With GLLB-SC, we obtain for B-niobium pentoxide (space group C2/c) ([010] axis strained uniaxially by +2%) a calculated minimum direct energy gap of 4.966 eV. In the lab, unstrained Nb2O5 (orthorhombic, Pbam) shows a band gap of 3.5 eV. Calculations on orthorhombic RuPt₂Ni₃Si₃ (space group Amm2) with SevenNet-l3i5 (machine-learned potential) yield a bulk modulus K of 230 GPa.